When PtSn (space group P2_13, no. 198) (on the lattice of RhSn) is calculated with r²SCAN, the DOS near EF (about ±0.4 eV) is 0.316 states/eV per atom.
When Ba3Fe2PbO9 (space group P-3m1, no. 164) is calculated with PBEsol (remark: not the ground state), the DOS near EF (about ±0.4 eV) is 0.285 states/eV per atom, the near-EF spin polarization is -25.92 % and the maximum local spin moment is 2.825 μ_B.
When ordered AlSn0.5Ge0.5Se1.5S0.5 (space group Cm, no. 8) is calculated with OFR2, the DOS near EF (about ±0.4 eV) is 0.274 states/eV per atom.
When HfSnS2Se2 (space group Cm) is calculated with LDA, the DOS near EF (about ±0.4 eV) is 0.256 states/eV per atom.
We ran rMS-RPBEl on ordered Mg0.6Zn0.4 (space group Immm, no. 71) and found that its DOS near EF (about ±0.4 eV) is 0.330 states/eV per atom.
When Co4Pt2Ni2Al3Si (space group Fmm2, no. 42) is calculated with r²SCAN (remark: doubtful: the cell isn't fully relaxed), the DOS near EF (about ±0.4 eV) is 0.635 states/eV per atom, the near-EF spin polarization is -42.60 % and the maximum local spin moment is 1.544 μ_B.
We ran HSE06 on ordered Hf0.5Zr0.5PtGa2 (space group Amm2, no. 38) and found that its DOS near EF (about ±0.4 eV) is 0.298 states/eV per atom, its VRH shear modulus G is 71.23 GPa, its Hill-averaged Young's modulus is 185.8 GPa, its maximum zone-centre phonon frequency ω_max of the modelled cell is 254.8 cm-1, its mixing enthalpy with respect to Cmcm ZrPtGa2 and Cmcm HfPtGa2 is -0.773 meV per atom and its Voigt-Reuss-Hill Poisson ratio ν_VRH is 0.304.
We ran HSE06 on PtAu3 (space group P4/mmm, no. 123) and found that its DOS near EF (about ±0.4 eV) is 0.310 states/eV per atom.
We ran r²SCAN on ordered Hf1.5Zr0.5TaN3 (space group C2, no. 5) and found that its DOS near EF (about ±0.4 eV) is 0.321 states/eV per atom and its maximum zone-centre phonon frequency ω_max of the modelled cell is 588.6 cm-1.
When hexagonal Laves phase zirconium dialuminide is calculated with revTPSS, the DOS near EF (about ±0.4 eV) is 0.376 states/eV per atom.
We ran LDA on HfMn3CuZn (space group R3m, no. 160) and found that its DOS near EF (about ±0.4 eV) is 0.987 states/eV per atom.
We ran HSE06 on In2Ga2NP2As (space group Pmm2, no. 25) and found that its DOS near EF (about ±0.4 eV) is 0.017 states/eV per atom and its mixing enthalpy with respect to Pmm2 In4NP2As and Pmm2 Ga4NP2As is 47.73 meV per atom.
We ran rev-vdW-DF2 on Sr2Rh3Mg (space group R-3m, no. 166) (remark: doubtful: the average over energy may be far from the value at the Fermi level itself, and can even change the other way) and found that its DOS near EF (about ±0.4 eV) is 0.950 states/eV per atom.
We ran MS-B86bl on Cd2CuZnO4 (space group P-42m) and found that its DOS near EF (about ±0.4 eV) is 0.224 states/eV per atom, its near-EF spin polarization is -37.65 % and its maximum local spin moment is 0.651 μ_B.
When CuAl5 (space group I4/mcm, no. 140) is calculated with r²SCAN+SOC, the DOS near EF (about ±0.4 eV) is 0.324 states/eV per atom.
When iron(II) oxide (FeO) (space group Cmcm, no. 63) is calculated with r²SCAN (remark: doubtful: the run may have ended in a false, metastable or unconverged electronic or spin state), the DOS near EF (about ±0.4 eV) is 0.643 states/eV per atom and the maximum zone-centre phonon frequency ω_max of the modelled cell is 501.7 cm-1.
When CuFePtNi3 (space group P4mm, no. 99) is calculated with PBEsol, the DOS near EF (about ±0.4 eV) is 1.123 states/eV per atom, the near-EF spin polarization is -39.16 %, the maximum zone-centre phonon frequency ω_max of the modelled cell is 286.7 cm-1 and the maximum local spin moment is 2.698 μ_B.
When La6AsP3 (space group Cm) is calculated with r²SCAN+D3(BJ)-ATM, the DOS near EF (about ±0.4 eV) is 0.760 states/eV per atom and the mixing enthalpy with respect to P-3m1 La3P2 and P-3m1 La3As2 is 1.761 meV per atom.
When Ti4MoWAl6 (space group C2/m) (+1.6% uniaxial strain along [010]) is calculated with r²SCAN+SOC, the DOS near EF (about ±0.4 eV) is 0.572 states/eV per atom, the E_strain is 1.699 meV per atom and the uniaxial normal stress (compression negative) is 2.504 GPa.
We ran HSEsol on titanium aluminide (TiAl) (space group Cmcm, no. 63) and found that its DOS near EF (about ±0.4 eV) is 0.535 states/eV per atom and its maximum zone-centre phonon frequency ω_max of the modelled cell is 449.2 cm-1.
We ran r²SCAN+rVV10 on Sc2TaTi3Fe6 (space group I4mm) and found that its DOS near EF (about ±0.4 eV) is 0.293 states/eV per atom and its mixing enthalpy with respect to P4/mmm ScTi2Fe3 and P4/mmm ScTa2Fe3 is -25.88 meV per atom.
We ran HSE12s on TaMoSi4C6 (space group P3m1, no. 156) and found that its DOS near EF (about ±0.4 eV) is 0.229 states/eV per atom.
When CaAg2Se4 (space group I41/a) is calculated with WC (remark: doubtful: the average over energy may be far from the value at the Fermi level itself, and can even change the other way), the DOS near EF (about ±0.4 eV) is 0.340 states/eV per atom.
We ran r²SCAN+SOC on Hf3Zr5S4 (space group Cm) and found that its DOS near EF (about ±0.4 eV) is 0.355 states/eV per atom.